Compound	Method	Remark	Nearest-neighbour distance from adsorbate W to surface W [Å]	d(W–Br) in the adsorbate [Å]
WBr on the (110) surface of tungsten	rev-vdW-DF2	some starts fell apart, so it may be short-lived	2.51	2.44